Computed values

[r²SCAN] triclinic NaSi₂BO₆ [P1, no. 1]: magnetic moment = 0.00 μB/atom